Computed values

crystal; space group; system; method; remark; result
diamond (C); -; aluminum-vacancy complex (Va_C–Al_C), total spin moment of 1 μB in the -2 charge state and 0 μB in the -3 charge state; HISS; "an unsure charge correction; this method missed its lab check"; "triple acceptor level (-2/-3) above Ev 3.93 eV; triple acceptor level (-2/-3) below Ec 2.09 eV"
interstitial atom of Si sitting inside the free-standing WSi2N4 monolayer; -; -; r2SCAN+rVV10; "the same atoms are lower as another defect; such values missed their lab check"; "donor level (+1/0) above Ev 0.42 eV; donor level (+1/0) below Ec 1.82 eV; (+1/0) charge transition level relative to the vacuum level -4.80 eV; acceptor level (0/-1) above Ev 2.17 eV; acceptor level (0/-1) below Ec 0.08 eV; (0/-1) charge transition level relative to the vacuum level -3.05 eV"
c-Si; -; selenium-aluminum pair (Se_Si–Al_Si), total spin moment of 0 μB in the +1 charge state and 1 μB in the 0 charge state; DFT-HSE06; -; "donor level (+1/0) above Ev 0.93 eV; donor level (+1/0) below Ec 0.21 eV"
3C-GaP; -; silicon-nitrogen pair (Si_Ga–N_P), energetically preferred configuration in each charge state; DFT-r2SCAN; "the pair may not be bound; not checked against measurements"; "donor level (+1/0) above Ev 1.39 eV; pressure derivative of the (+1/0) level position above the valence-band maximum 8 meV/GPa; pressure dependence of the (+1/0) level depth below EC, d(EC − ET)/dP -27 meV/GPa"
α-Al2O3; R-3c; hydrogen-zinc pair (H_i–Zn_Al), total magnetization (μB): 0 for q = 0, 1 for q = -1, metastable minimum for q = 0; DD-r2SCAN; one charge is never the lowest (negative U); "acceptor level (0/-1) above Ev 7.42 eV; acceptor level (0/-1) below Ec 2.73 eV"
ordered Mg0.5Zn0.5Se; P-4m2; silver substitutional on magnesium (Ag_Mg), ordered alloy; DD-RSH-CAM; "less sure for a partly filled d or f shell; a charge may not be stable; a lower state may be missing; this method missed its lab check"; "double donor level (+2/+1) above Ev 0.04 eV; double donor level (+2/+1) below Ec 3.71 eV"
ordered Ga0.75Al0.25P; P-43m; cobalt interstitial (Co_i), ordered alloy; G₀W₀@r2SCAN + r2SCAN relaxation energies; "a lower state may be missing; less sure for a partly filled d or f shell; not converged with the cell's size; not checked against measurements"; acceptor level (0/-1) above Ev 2.07 eV
3C-SiC; -; iron substitutional on silicon (Fe_Si), total spin moment of 3 μB in the +1 charge state and 4 μB in the 0 charge state; DFT-r2SCAN; "a lower electronic state was found; this method missed its lab check"; "donor level (+1/0) above Ev 0.50 eV; donor level (+1/0) below Ec 1.22 eV"
ScAl7N8; Cm; Mg on Al's site, an ordered alloy, on the 2a site with 4 N neighbours at a mean 1.91 Å; DD-RSH-CAM; "the carriers may be the host's own; a charge may not be stable; this method missed its lab check"; "donor level (+1/0) above Ev 0.96 eV; donor level (+1/0) below Ec 5.04 eV"
sphalerite (zinc monosulfide); -; K replacing Zn; DD-RSH-CAM; this method missed its lab check; "transition level (+1/-1) above Ev 1.12 eV; transition level (+1/-1) below Ec 2.97 eV"
ferroelectric LiNbO3; R3c; Cu on Nb's site; DD-RSH-CAM; "less sure for a partly filled d or f shell; a charge may not be stable; this method missed its lab check"; "transition level (-3/-4) above Ev 5.98 eV; transition level (-3/-4) below Ec 0.21 eV"
an extra In atom in densified amorphous SiO2; -; mean over cells' lowest sites; DFT-r2SCAN; "not checked against measurements; the glass is a bond-switching model"; "transition level (+3/+1) above Ev 0.69 eV; donor level (+1/0) above Ev 5.13 eV"
wurtzite ZnO; -; hydrogen-nitrogen pair (H_i–N_O), total spin moment of 1 μB in the +3 charge state and 0 μB in the +2 charge state; HISS; "one charge is never the lowest (negative U); the pair isn't bound at some charges; this method missed its lab check"; "triple donor level (+3/+2) above Ev 0.73 eV; triple donor level (+3/+2) below Ec 2.73 eV"
ordered Hf0.5Zr0.5O2; Pc; gold substitutional on hafnium (Au_Hf), total magnetization (μB): 1 for q = -4, 0 for q = -5, metastable minimum for q = -4; HISS; "one charge is never the lowest (negative U); it has rearranged away from the named sites; an unsure charge correction; this method missed its lab check"; "transition level (-4/-5) above Ev 4.40 eV; transition level (-4/-5) below Ec 2.10 eV"
rhombohedral Bi2Se3; R-3m; N on Se's site, on the 6c site with 3 Bi neighbours at a mean 2.85 Å; DD-RSH-CAM + a hydrogenic model with r2SCAN's band mass; "spin-orbit coupling matters here, and is left out; this method missed its lab check"; "acceptor level (0/-1) above Ev 0.00 eV; acceptor level (0/-1) below Ec 0.75 eV"
beta-Si3N4; -; carbon-aluminum pair (C_Si–Al_Si), total magnetization (μB): 1 for q = 0, 0 for q = -1, metastable minimum for q = -1; DFT-r2SCAN; this method missed its lab check; "acceptor level (0/-1) above Ev 1.13 eV; acceptor level (0/-1) below Ec 3.86 eV"
monoclinic ZrO2; -; silver substitutional on zirconium (Ag_Zr), total spin moment of 1 μB in the -2 charge state and 0 μB in the -3 charge state; DFT-r2SCAN; this method missed its lab check; "triple acceptor level (-2/-3) above Ev 2.22 eV; triple acceptor level (-2/-3) below Ec 1.93 eV"
zinc-blende CdTe; F-43m; Co on Cd's site; r2SCAN+rVV10 with HSE06 band edges; "spin-orbit coupling matters here, and is left out; less sure for a partly filled d or f shell; a charge may not be stable; this method missed its lab check"; "acceptor level (0/-1) above Ev 1.46 eV; acceptor level (0/-1) below Ec 0.11 eV"
α-quartz GeO2; P3121; B on Ge's site, net spin 2 μB at charge +1 and 1 μB at charge 0, in a metastable form at charge 0; DD-r2SCAN; the same atoms are lower as another defect; "donor level (+1/0) above Ev 1.64 eV; donor level (+1/0) below Ec 6.18 eV"
added Mo atom in a-Y2O3; -; most stable site in each amorphous cell, cell-averaged; DD-PBE0 on r2SCAN geometries; "not checked against measurements; a learned potential made the glass"; "transition level (+6/+5) above Ev 2.13 eV; transition level (+5/+4) above Ev 2.31 eV; transition level (+4/+3) above Ev 3.20 eV"
α-quartz SiO2; P3221; fluorine-carbon pair (F_i–C_Si), total spin moment of 0 μB in the +1 charge state and 1 μB in the 0 charge state; HISS; "the same atoms are lower as another defect; it has rearranged away from the named sites; this method missed its lab check"; "donor level (+1/0) above Ev 3.64 eV; donor level (+1/0) below Ec 5.33 eV"
monoclinic HfO2; -; indium-fluorine pair (In_Hf–F_O), on O bonded to 3 Hf at 2.08 Å on average, magnetization 1 μB per cell at charge +1 and 0 μB per cell at charge 0; DFT-HSE06; the host itself traps this carrier about as well; "donor level (+1/0) above Ev 0.34 eV; donor level (+1/0) below Ec 5.38 eV"
Si on W's site beside a vacancy of S in free-standing monolayer 2H-WS2; -; -; dielectric-dependent range-separated hybrid r2SCAN; such values missed their lab check; "double acceptor level (-1/-2) above Ev 3.00 eV; double acceptor level (-1/-2) below Ec -0.07 eV; (-1/-2) charge transition level relative to the vacuum level -3.43 eV"
rutile SnO2; -; magnesium substitutional on tin (Mg_Sn), total spin moment of 2 μB in the 0 charge state and 1 μB in the -1 charge state; HISS; this method missed its lab check; "acceptor level (0/-1) above Ev 1.63 eV; acceptor level (0/-1) below Ec 2.42 eV"